Formula & Space group & System & Method & Remark & Result \\
\hline
cubic HfZr3C4 & Pm-3m & - & r²SCAN+SOC & - & density of states within about 0.4 eV of the Fermi level 0.130 states/eV per atom \\
tetragonal Na4MgAu & I422 & point defect V_{Au}^0, 24-atom cell & DFT-PBEsol & - & density of states within about 0.4 eV of the Fermi level 0.411 states/eV per atom \\
monoclinic Pd3PtGe4 & Pm & - & DFT-PBEsol & - & density of states within about 0.4 eV of the Fermi level 0.270 states/eV per atom; energy of mixing from PtGe and PdGe in the Pnma structure -6.701 meV/atom \\
LiFeP & P4/nmm & As substituting for P, 1 in 8 & rev-vdW-DF2 & doubtful & density of states within about 0.4 eV of the Fermi level 0.497 states/eV per atom \\
titanium(IV) selenide & - & point defect Bi_{Ti} in a sheet, 14.3% Bi & r²SCAN+rVV10 & - & density of states within about 0.4 eV of the Fermi level 0.175 states/eV per atom \\
copper(I) gallium oxide & - & two-dimensional crystal & MS2 & - & density of states within about 0.4 eV of the Fermi level 0.303 states/eV per atom \\
orthorhombic WRuO4 & Cmmm & point defect N_{O} (next to 2 Ru and 1 W), under -2% of biaxial strain in the (010) plane ({110} on the underlying tetragonal axes), 6.25% N & DFT-PBE & doubtful: the average over energy may be far from the value at the Fermi level itself, and can even change the other way & density of states within about 0.4 eV of the Fermi level 0.444 states/eV per atom \\
Ti3NiSi4 & Pmc21 & Ta substituting for Ti (site 3 of 3), 16.7% Ta & DFT (LDA) & - & density of states within about 0.4 eV of the Fermi level 0.553 states/eV per atom \\
tetragonal WReO6 & P4/mmm & - & DFT-PBEsol & doubtful & density of states within about 0.4 eV of the Fermi level 0.167 states/eV per atom \\
trigonal NbSiC2 & P3m1 & - & DFT-PBEsol & - & density of states within about 0.4 eV of the Fermi level 0.288 states/eV per atom \\
trigonal Zr2S3Te & P3m1 & under +3% of biaxial strain in the (0001) plane (on the ordered crystal's own axes) & PBE+D3(BJ) & - & density of states within about 0.4 eV of the Fermi level 0.498 states/eV per atom \\
monoclinic HfTiH2 & Pm & - & DFT-PBEsol & - & density of states within about 0.4 eV of the Fermi level 0.578 states/eV per atom \\
cubic Ta3Nb & Fm-3m & - & DFT-PBE & - & density of states within about 0.4 eV of the Fermi level 1.328 states/eV per atom \\
Hf3Ti2N5 & R-3m & C substituting for N (site 2 of 3), 20% C & DFT (LDA) & - & density of states within about 0.4 eV of the Fermi level 0.361 states/eV per atom \\
rhombohedral MnB2VO6 & R-3 & point defect Sb_{V}, 1 in 4 & DFT-PBE & doubtful & density of states within about 0.4 eV of the Fermi level 0.275 states/eV per atom; spin polarisation near the Fermi level 99.59 % \\
trigonal SnGe3 & P3m1 & point defect V_{Ge}^0 (next to 4 Ge), 36-atom cell & DFT-PBE & - & density of states within about 0.4 eV of the Fermi level 0.218 states/eV per atom \\